Calculated properties

RPBE predicts that Ru at the Σ19 (116)[1-10] symmetric tilt grain boundary in bcc Mo (one solute atom per 0.61 nm²) (remark: the same calculation in r2SCAN missed its lab check) has a segregation energy from a substitutional site in bulk Mo (negative if bound) (most stable site) of -1.06 eV.